First-principles data

HSE06 run on interstitial O in amorphous In-Ga-Zn oxide (In:Ga:Zn = 10:1:1), at a site where it rests at charge 0 as a peroxide ion, with O bonded to Ga at 1.87 Å, In at 2.24 Å, and O bonded to In at 2.21 Å, In at 2.30 Å (remark: a learned potential made the glass; not checked against measurements, and a related check on crystals missed; a single hole may be bound too weakly; one site in one model) finished: effective U parameter (correlation energy) = -1.45 eV
HSE06 ΔSCF run on Si3N4 on the polar faces of GaN, N atom (bonded to 2 Si at 1.74 to 1.76 Å and 1 Ga at 1.90 Å; 3.0 Å from the defect's centre; 1.1 Å into the amorphous Si3N4 from the interface at the Ga face (0001) of GaN) at an N vacancy (charge +1; 1.4 Å into the GaN from the interface at the Ga face (0001) of GaN) in a stack (remark: atoms' shifts narrowly missed their lab check; one small model of the interface) finished: N 1s chemical shift relative to the same atom in the absence of the defect = 0.47 eV